DFT results

[GAM] CoSc4 [I4/m], (101) slab, 5.9 Å thick film: electronic DOS in a window of about ±0.2 eV centered on the Fermi energy = 1.859 states/eV per atom
[r2SCAN+D3(BJ)-ATM+SOC] InS [R-3m], sheet, 3 layers: E_vac − E_CBM = 4.65 eV
[GLLB-SC] Ga2TeS [C2/m], ultrathin sheet, layer count 1: electron effective mass m* = 0.22 m₀
[r2SCAN meta-GGA] SnRuVTi [F-43m], (110) slab, 8.9 Å thick film: surface energy per unit area = 1.96 J/m2
[SevenNet-0 (machine-learned potential)] Ti4C2SSe [P-6m2], F_S, on 1 of 4 sublattice sites: energy of substitution = -0.89 eV
[EV93] SnGe3O8 [C2/m], Fe_Ge (site 2 of 2), on 1 of 9 sublattice sites (remark: doubtful): theoretical max. energy gap near E_F = 0.455 eV
[HSE06 hybrid DFT] PdRhIr [P-3m1], (10-10) slab, 9.4 Å thick film (remark: doubtful: it includes the strain energy of another functional's geometry): surface energy per unit area = 2.32 J/m2
[GAM] NiPt4Co4 [I4/mmm], (110) slab, 11.2 Å thick film: surface energy per unit area = 2.19 J/m2
[HSE06 hybrid DFT] Pt4Rh4V [I4/mmm], (110) slab, 5.8 Å thick film: electronic DOS in a window of about ±0.2 eV centered on the Fermi energy = 0.658 states/eV per atom
[DFT (PBEsol)] monazite lanthanum chromate(V): electronic DOS in a window of about ±0.4 eV centered on the Fermi energy = 0.424 states/eV per atom, degree of spin polarisation around E_F = 97.83 %, largest on-site spin moment = 0.765 μB
[SevenNet-0 (machine-learned potential)] Nb2TiZrN4 [P3m1], O_N (next to 3 Nb and 3 Ti), on 1 of 16 sublattice sites: energy of substitution = -1.22 eV
[DFT (PBEsol)] GaAg14Ge [Amm2], Ga_i^{×}, 32-atom supercell, referenced to the pure elements: E_f = 1.84 eV